PBEsol predicts that AlAg₆ [#12] has a frequency of the lowest Γ-point optical mode (negative values denote imaginary frequencies) of 65.66 cm⁻¹.
SevenNet-l3i5 (machine-learned potential) gives TiLa₂FeO₆ [#14] a frequency of the lowest Γ-point optical mode (negative values denote imaginary frequencies) of 74.34 cm⁻¹.
HSE06 gives WSnCu₆Se₄S₄ [#44] (ε_biax = +2.4% in the (010) plane, all other strains zero) a frequency of the lowest Γ-point optical mode (negative values denote imaginary frequencies) of 51.93 cm⁻¹.
PBEsol predicts that Al₂In₃P₃As₂ [#44] (keeping the In₃Ga₂P₃As₂ lattice) has a frequency of the lowest Γ-point optical mode (negative values denote imaginary frequencies) of 49.78 cm⁻¹.
PBEsol predicts that Tl₂MgSrCl₆ [#148] has a frequency of the lowest Γ-point optical mode (negative values denote imaginary frequencies) of 34.34 cm⁻¹, an ε_∞ (isotropic average) of 3.457, a n_∞ (orientational average) of 1.859 and a refractive index difference n_e − n_o of -0.041.
rVV10 gives vanadium pentasulfide [#11] a frequency of the lowest Γ-point optical mode (negative values denote imaginary frequencies) of 71.34 cm⁻¹.
PBEsol gives CdZnMg₂Te₄ [#6] a frequency of the lowest Γ-point optical mode (negative values denote imaginary frequencies) of 31.06 cm⁻¹, an ε_∞ (isotropic average) of 6.985 and a n_∞ (orientational average) of 2.643.
r²SCAN gives HgMgS₂ [#166] a frequency of the lowest Γ-point optical mode (negative values denote imaginary frequencies) of 83.77 cm⁻¹, an ε_∞ (isotropic average) of 5.361, a n_∞ (orientational average) of 2.315 and a refractive index difference n_e − n_o of 0.819.